Computed values

Sr$_{5}$HgSi$_{2}$ (#140) by r2SCAN => calculated density 4.21 g cm⁻³, E$_{compound}$ − E$_{competing}$ phases 21 meV atom⁻¹, crystal binding energy relative to isolated atoms 2.82 eV atom⁻¹, D(E$_{F}$) 0.73 per eV per atom
BaMn$_{2}$CmO$_{6}$ (#123) by r2SCAN+U => calculated density 8.33 g cm⁻³, E$_{compound}$ − E$_{competing}$ phases 32 meV atom⁻¹, D(E$_{F}$) 0.09 per eV per atom
Nb$_{4}$Ru (#166) by r2SCAN => calculated density 9.25 g cm⁻³, E$_{compound}$ − E$_{competing}$ phases 3 meV atom⁻¹, crystal binding energy relative to isolated atoms 6.61 eV atom⁻¹, D(E$_{F}$) 0.53 per eV per atom
CuAlTeS (#9) by r2SCAN+rVV10 => calculated density 4.68 g cm⁻³, E$_{compound}$ − E$_{competing}$ phases 43 meV atom⁻¹, crystal binding energy relative to isolated atoms 4.01 eV atom⁻¹
GdPt$_{2}$O$_{4}$ (#88) by r2SCAN => calculated density 11.79 g cm⁻³, E$_{compound}$ − E$_{competing}$ phases 3 meV atom⁻¹, crystal binding energy relative to isolated atoms 5.58 eV atom⁻¹, D(E$_{F}$) 0.28 per eV per atom
Mg$_{3}$BN$_{3}$ (#185), non-spin-polarized by r2SCAN => calculated density 2.41 g cm⁻³, crystal binding energy relative to isolated atoms 4.71 eV atom⁻¹ [measured: Mg3BN3 (hexagonal, Mg3BN3(I), low-pressure phase, P63/mmc): density 2.39 g/cm³]
InGa2N3 (Cmc21) by r2SCAN => calculated density 6.48 g cm⁻³, E$_{compound}$ − E$_{competing}$ phases 12 meV atom⁻¹, crystal binding energy relative to isolated atoms 4.18 eV atom⁻¹
β-InSe by rev-vdW-DF2 => calculated density 5.36 g cm⁻³, E$_{compound}$ − E$_{competing}$ phases -18 meV atom⁻¹ [measured: density 5.55 g/cm³ (hexagonal)]
NaNd5Se8 (I-4) by r2SCAN+rVV10 => calculated density 6.46 g cm⁻³, E$_{compound}$ − E$_{competing}$ phases -2 meV atom⁻¹
beta-LiAl (#227) by r2SCAN => calculated density 1.77 g cm⁻³, E$_{compound}$ − E$_{competing}$ phases -16 meV atom⁻¹, crystal binding energy relative to isolated atoms 2.78 eV atom⁻¹, D(E$_{F}$) 0.16 per eV per atom [measured: density 1.725 g/cm³ (δ, cubic)]
La$_{4}$ThSb$_{5}$ (#87) by PBEsol => calculated density 7.03 g cm⁻³, E$_{compound}$ − E$_{competing}$ phases 0 meV atom⁻¹, D(E$_{F}$) 0.28 per eV per atom
CeHf$_{3}$O$_{8}$ (#1) by r2SCAN => calculated density 9.43 g cm⁻³, E$_{compound}$ − E$_{competing}$ phases 56 meV atom⁻¹, crystal binding energy relative to isolated atoms 7.54 eV atom⁻¹
α′-FeCo by r2SCAN => calculated density 8.36 g cm⁻³, E$_{compound}$ − E$_{competing}$ phases -21 meV atom⁻¹, crystal binding energy relative to isolated atoms 4.90 eV atom⁻¹, D(E$_{F}$) 0.32 per eV per atom [measured: density 8.23 g/cm³ (wairauite, calculated from X-ray cell)]
K2As2P (Fmmm) by r2SCAN+rVV10 => calculated density 2.88 g cm⁻³, E$_{compound}$ − E$_{competing}$ phases 19 meV atom⁻¹, crystal binding energy relative to isolated atoms 2.82 eV atom⁻¹
Ba$_{4}$Ir$_{2}$O$_{9}$ (#164) by r2SCAN => calculated density 7.50 g cm⁻³, E$_{compound}$ − E$_{competing}$ phases 25 meV atom⁻¹, crystal binding energy relative to isolated atoms 5.27 eV atom⁻¹, D(E$_{F}$) 0.17 per eV per atom
BaTb$_{2}$O$_{4}$ (#62) by r2SCAN => calculated density 7.81 g cm⁻³, E$_{compound}$ − E$_{competing}$ phases -30 meV atom⁻¹
Ta$_{2}$Ni$_{9}$Cu (#123) by r2SCAN => calculated density 11.41 g cm⁻³, E$_{compound}$ − E$_{competing}$ phases 14 meV atom⁻¹, crystal binding energy relative to isolated atoms 5.35 eV atom⁻¹, D(E$_{F}$) 0.44 per eV per atom
CsAgGeF$_{6}$ (#149) by r2SCAN+rVV10 => calculated density 4.05 g cm⁻³, E$_{compound}$ − E$_{competing}$ phases 46 meV atom⁻¹, crystal binding energy relative to isolated atoms 4.01 eV atom⁻¹
LaWO4Cl (Pnma) by r2SCAN => calculated density 6.26 g cm⁻³, E$_{compound}$ − E$_{competing}$ phases 11 meV atom⁻¹, crystal binding energy relative to isolated atoms 6.39 eV atom⁻¹
Sr(SH)Br (P63mc) by r2SCAN+rVV10 => calculated density 2.94 g cm⁻³, E$_{compound}$ − E$_{competing}$ phases 58 meV atom⁻¹, crystal binding energy relative to isolated atoms 3.75 eV atom⁻¹
Mn$_{3}$Pt$_{7}$ (#12) by r2SCAN => calculated density 17.00 g cm⁻³, E$_{compound}$ − E$_{competing}$ phases 21 meV atom⁻¹, crystal binding energy relative to isolated atoms 5.49 eV atom⁻¹, D(E$_{F}$) 0.66 per eV per atom
TiV$_{2}$O$_{4}$ (#65) by r2SCAN+U => calculated density 4.59 g cm⁻³, E$_{compound}$ − E$_{competing}$ phases 56 meV atom⁻¹
Ba$_{4}$Ag$_{4}$Si$_{2}$Te$_{9}$ (#55) by r2SCAN+rVV10 => calculated density 6.01 g cm⁻³, E$_{compound}$ − E$_{competing}$ phases -24 meV atom⁻¹, crystal binding energy relative to isolated atoms 3.83 eV atom⁻¹
ZrZn$_{2}$ (#194) by r2SCAN => calculated density 7.40 g cm⁻³, E$_{compound}$ − E$_{competing}$ phases 9 meV atom⁻¹, crystal binding energy relative to isolated atoms 3.23 eV atom⁻¹ [measured: ZrZn2 (cubic, Fd-3m): density 7.16 g/cm³]
Mn$_{6}$Zn$_{2}$CN (#123) by r2SCAN => calculated density 6.45 g cm⁻³, E$_{compound}$ − E$_{competing}$ phases -7 meV atom⁻¹, crystal binding energy relative to isolated atoms 3.72 eV atom⁻¹, D(E$_{F}$) 0.36 per eV per atom
MgPd$_{2}$Sn$_{2}$ (#164) by r2SCAN => calculated density 8.00 g cm⁻³, E$_{compound}$ − E$_{competing}$ phases 10 meV atom⁻¹, crystal binding energy relative to isolated atoms 3.83 eV atom⁻¹, D(E$_{F}$) 0.19 per eV per atom
KN5 (Cmcm) by r2SCAN => calculated density 1.90 g cm⁻³, E$_{compound}$ − E$_{competing}$ phases 163 meV atom⁻¹, crystal binding energy relative to isolated atoms 4.10 eV atom⁻¹ [measured: KN5 (phase not stated): density 2.002 g/cm³ (single crystal, 150 K, X-ray diffraction)]
TeSe (#1) by r2SCAN+rVV10 => calculated density 5.69 g cm⁻³, E$_{compound}$ − E$_{competing}$ phases 2 meV atom⁻¹, crystal binding energy relative to isolated atoms 2.62 eV atom⁻¹
RbHoTe$_{4}$ (#125) by r2SCAN+U => calculated density 5.90 g cm⁻³, E$_{compound}$ − E$_{competing}$ phases 1 meV atom⁻¹
ZnIn$_{2}$SnO$_{6}$ (#146) by r2SCAN+rVV10 => calculated density 7.09 g cm⁻³, E$_{compound}$ − E$_{competing}$ phases 33 meV atom⁻¹, crystal binding energy relative to isolated atoms 4.59 eV atom⁻¹
Li2CaHfF8 (I-4) by r2SCAN+rVV10 => calculated density 4.76 g cm⁻³, E$_{compound}$ − E$_{competing}$ phases -10 meV atom⁻¹, crystal binding energy relative to isolated atoms 5.50 eV atom⁻¹
Tc$_{3}$Ru (#221) by r2SCAN => calculated density 11.65 g cm⁻³, E$_{compound}$ − E$_{competing}$ phases 97 meV atom⁻¹, crystal binding energy relative to isolated atoms 6.22 eV atom⁻¹, D(E$_{F}$) 0.96 per eV per atom